Computed values

Compound	Space group	Case	Theory	Remark	Highest zone-center phonon [cm-1]
WC-type WN	-	-	r2SCAN meta-GGA	without LO-TO splitting	476
Zn₅Ag₅Sr₂	P6mm	-	PET-OMat-S (machine-learned potential)	without LO-TO splitting	199
K2SrH2Cl2	P4/mmm	at 4 GPa	PET-OMAD-S+D3(BJ) (machine-learned potential)	without LO-TO splitting	1631
HfSi3O8	P2	-	DFT (PBE)	without LO-TO splitting	860